Computed values

Calculations on the reaction O-H* + O-SiH3* → (O)2SiH2* + H2 (later ligand exchange; following O-H* + SiH3(NiPr2) → O-SiH3* + HNiPr2; the grafted Si is bonded to one O of the surface) on hydroxylated monoclinic HfO2(001) surface bearing 7.6 bridging OH per nm² (lateral cell size 1.06 nm²) with transition-state theory on HSE06-D3(BJ)//r2SCAN+rVV10 (remark: r2SCAN+rVV10 missed its lab check on barriers; may be largely strain) yield a common logarithm of the barrier-crossing rate coefficient in s⁻¹ at 100 °C of 1.5, a common logarithm of the barrier-crossing rate coefficient in s⁻¹ at 200 °C of 3.6, a common logarithm of the barrier-crossing rate coefficient in s⁻¹ at 300 °C of 5.0 and a common logarithm of the barrier-crossing rate coefficient in s⁻¹ at 400 °C of 6.0.

Calculations on a surface O atom (bonded to 3 Al, and to W of the adsorbate; 0.2 Å below the adsorbate-free surface's top heavy atom; one of 2 alike) beside the adsorbed product of the step WF5* → WF4* + F* (earlier: WF6 dissociates at its bond to F) on bare α-Al2O3(0001) (coverage 0.73 per nm²) with r2SCAN on r2SCAN+rVV10 geometries (remark: the product may have lower forms) yield an O Bader charge (ground state) of -1.51 e, a Bader charge on core-ionised O, counting the hole's positive charge of -0.91 e and an initial-state ΔBE(O 1s) range across like atoms (max − min) of 0.05 eV.

With DD-RSH-CAM, we obtain for platinum incorporated on the magnesium sublattice in MgZn7Se8 (F-43m) (alloy with an ordered atomic arrangement) a full width at half maximum of the emission band at 300 K for hole capture at charge -1 of 0.28 eV.

Calculations on Hf-O bond cleavage in the Hf(OH)3-OAl(OH)2(H2O) cluster model of doped or mixed HfO2 by H3PO4 in aqueous solution (with 3 extra explicit water molecules and 1 M etchant, route where the new group first attaches to the metal) with LC-ωPBE-D3(BJ)/SMD//B3LYP-D4 (remark: this method missed its lab check; the change with temperature is unreliable; the metal has fewer neighbors than in many solids, so may react far more easily than its film; the metal may hold too few waters; ωB97M-V's barriers on metals are below measured ones; forms with a further bridge, which can be much lower, were left out) yield a per-bond log10 TST rate (rate in s⁻¹) for 1 M etchant at T = 80 °C of 6.6 and a per-bond log10 TST rate (rate in s⁻¹) for 1 M etchant at T = 160 °C of 7.7.

Calculations on a complex of nitrogen incorporated on the oxygen sublattice and the lithium interstitial in ZnO (charge +1, spin 1/2, about Cs symmetry, nucleus: O with 1 Li at 1.92 Å and 4 Zn at 2.02 to 2.08 Å, 3.03 Å from the atom with the most spin, mean of 2 alike) with PBEsol on HSE06 geometries yield an a_iso(¹⁷O) of -3.59 MHz, a ¹⁷O dipolar hyperfine coupling T (A∥ = a_iso + 2T) of -3.86 MHz, a ¹⁷O quadrupolar coupling constant C_Q of 0.38 MHz and a net spin within the atom's Voronoi cell of 0.022 electrons.

With r2SCAN ΔSCF on r2SCAN+rVV10 geometries, we obtain for a Zr atom (bonded to 4 N, and to Cu of the surface) of intact adsorbed Zr(NMe2)4 on bare Cu(111) slab (0.67 nm⁻² coverage) (remark: not checked against measurements; less sure for a transition metal in a compound) a core-level Zr 3d5/2 binding-energy shift (relative to Zr bonded to 4 N in gaseous Zr(NMe2)4, after adding the adsorbate-free surface's work function) of 0.03 eV, an initial-state part of the Zr 3d5/2 shift (relative to Zr bonded to 4 N in gaseous Zr(NMe2)4, after adding the adsorbate-free surface's work function) of 2.01 eV and a final-state (screening) part of the Zr 3d5/2 shift (relative to Zr bonded to 4 N in gaseous Zr(NMe2)4, after adding the adsorbate-free surface's work function) of -1.98 eV.

Calculations on an O dangling bond (backed by one Al) with added H near the interface of amorphous Al2O3 on monolayer WSe2 (1.0 Å into the a-Al2O3 from interface 2) with HSE06+D3(BJ) (remark: one site in one model; a nearby site is lower; a lower state of another sort isn't counted; includes a wider rearrangement of the stack; the defect moves or rebonds away from this site; a lower structure may be missing; not checked against measurements) yield a binding energy relative to a free H atom, positive if bound, Fermi level at the valence-band top of 1L WSe2 of 4.86 eV, an E_bind (free H atom reference, >0 = bound), E_F at midgap of single-layer WSe2 of 3.98 eV and an energy released on binding a free H atom, Fermi level at the conduction band minimum of monolayer WSe2 of 3.11 eV.

Calculations on a vacant O site near the interface of orthorhombic-phase HfO2(100) on amorphous SiO2 (1.8 Å into the orthorhombic HfO2 from interface 2, at a site bonded to 3 Hf, Fermi level at the VBM of orthorhombic HfO2, against O2 molecules) with r²SCAN (remark: one site in one model; not checked against measurements) yield a formation energy of the defect with charge q = -2 of 15.48 eV.